Tl2EuCl8 (P2/c) | r²SCAN+rVV10 | states at the Fermi level per eV per atom of its element (Tl 6s) 0.17 | states at the Fermi level per eV per atom of its element (Tl 6p) 0.003 | states at the Fermi level per eV per atom of its element (Eu 5d) 0.027 | states at the Fermi level per eV per atom of its element (Eu 4f) 3.58 | states at the Fermi level per eV per atom of its element (Cl 3p) 0.052
EuSi6 (Cmcm) | r2SCAN | states at the Fermi level per eV per atom of its element (Eu 5d) 0.40 | states at the Fermi level per eV per atom of its element (Eu 4f) 0.17 | states at the Fermi level per eV per atom of its element (Si 3p) 0.17
Ta4FeSi3 (I4/mcm) | r2SCAN | states at the Fermi level per eV per atom of its element (Ta 5d) 0.45 | states at the Fermi level per eV per atom of its element (Fe 3d) 0.54 | states at the Fermi level per eV per atom of its element (Si 3p) 0.085
V4W3Ru2 (P-3m1) | r2SCAN | states at the Fermi level per eV per atom of its element (V 3d) 0.72 | states at the Fermi level per eV per atom of its element (W 5d) 0.34 | states at the Fermi level per eV per atom of its element (Ru 4d) 0.43